Calculated properties

Crystal & System & Theory & Remark & Energy relative to the monoclinic phase [meV per formula unit] \\
\hline
tetragonal polymorph of HfO$_{2}$ (P42/nmc) with 6.25% of its cation sites taken by Al and 6.25% by P & fully relaxed, single Hf$_{28}$Al$_{2}$P$_{2}$O$_{64}$ SQS & r²SCAN & the same calculation in r2SCAN+rVV10 missed its lab check; the tetragonal cell is distorted, and is tetragonal only on average & -22.0 \\